According to HSE06 hybrid DFT, KH2F3 (space group P3121) has a theoretical band gap of 9.2 eV. At the r2SCAN meta-GGA level, hexagonal Mn4Ni3Cu3Al2 (space group P-6m2) shows a density of 6.90 g/cm³, a cohesive energy of 4.08 eV/atom and a states at Fermi level of 0.51 per eV per atom. According to GGA-PBE, Rh3Ga (space group P63/mmc) has a density of 11.10 g/cm³, an energy above competing phases of 47 meV/atom, a cohesive energy of 5.24 eV/atom and a states at Fermi level of 0.78 per eV per atom. At the r2SCAN+U+rVV10 level, monoclinic MnWI5 (space group C2/m) shows a theoretical least direct gap of 2.78 eV. At the r2SCAN+U level, tetragonal AgNiF4 (space group I-4m2) shows a theoretical band gap of 0.5 eV. According to r2SCAN+rVV10, cubic Cs2ThI6 (space group Fm-3m) has a theoretical band gap of 3.4 eV. According to r2SCAN meta-GGA, tetragonal ZrCuSiAs (space group P4/nmm) has a density of 6.62 g/cm³, an energy above competing phases of 10 meV/atom, a cohesive energy of 4.96 eV/atom and a states at Fermi level of 0.15 per eV per atom. At the GGA-PBE level, rhombohedral LiMn2CrO6 (space group R3) shows a formation energy of -1.9 eV per atom. At the r2SCAN meta-GGA level, monoclinic CsGaHP3O10 (space group C2) shows a density of 3.30 g/cm³, an energy above competing phases of -7 meV/atom and a cohesive energy of 5.05 eV/atom. As measured, CsGaHP3O10 (orthorhombic) has a density of 3.302 g/cm³ (calculated from X-ray cell). According to GGA-PBEsol, Cd3BeS4 (space group I-42m) has a mean linear thermal expansion at 300 K in the full quasi-harmonic approximation by PBEsol of 5.7 10⁻⁶/K and a share of the other modes' expansion at 300 K that stiffening modes cancel, by PBEsol of 25 %. At the r2SCAN+U level, rhombohedral RbMn2F6 (space group R-3m) shows a density of 3.52 g/cm³, an energy above competing phases of 33 meV/atom and a states at Fermi level of 0.17 per eV per atom. At the r2SCAN+rVV10 level, rhombohedral AlPO3 (space group R-3) shows a bulk modulus of 65 GPa. At the r2SCAN meta-GGA level, TlSr(NO2)3 (space group Cm) shows a net magnetic moment of 0.0 μB per atom. At the r2SCAN meta-GGA level, trigonal KSr2NCl2 (space group P-3m1) shows a theoretical band gap of 2.1 eV. At the GGA-PBE level, monoclinic Sr2MgMoO6 (space group C2/m) shows a net magnetic moment of 0.0 μB per atom. According to r2SCAN meta-GGA, Be2GaBS5 (space group P1) has a net magnetic moment of 0.0 μB per atom. At the r2SCAN+U level, Li3CoCr2O6 (space group C2/m) shows a formation energy of -2.2 eV per atom. According to r2SCAN+rVV10, tetragonal CsCdBrCl2 (space group P4/mmm) has a density of 4.39 g/cm³, an energy above competing phases of 12 meV/atom and a cohesive energy of 2.97 eV/atom. According to r2SCAN+rVV10, RbMnSe2 (space group I-4m2) has a density of 4.47 g/cm³, an energy above competing phases of 130 meV/atom, a cohesive energy of 3.40 eV/atom and a states at Fermi level of 0.42 per eV per atom. According to r2SCAN meta-GGA, CaThF6 (space group P-6) has an electronic permittivity by r2SCAN of 2.32. According to r2SCAN+rVV10, orthorhombic FeSc4I4 (space group Ibam) has a formation energy of -1.0 eV per atom. According to HSE06 hybrid DFT, InAlN2 (space group Pna21) has a theoretical least direct gap of 2.78 eV. As measured, Al0.5In0.5N (alloy, wurtzite, P63mc) has an optical gap of 2.56 eV (film, sputtered on sapphire, degenerate n-type 10^20-10^21 cm-3, Burstein-Moss shifted). According to r2SCAN meta-GGA, Mn2Se3 (space group P63/mmc) has a volume of 22 Å³ per atom. According to r2SCAN+rVV10, trigonal Mg2Al2Se5 (space group P-3m1) has a theoretical excess of a free layer's least direct gap over its band gap of 0.00 eV, a depth of a free layer's highest filled level below the vacuum's of 5.18 eV, a step in the vacuum level across a free layer of 0.00 eV, a theoretical excess of a free layer's band gap over the crystal's of 0.15 eV and a net moment of a free layer of 0 μB per nm².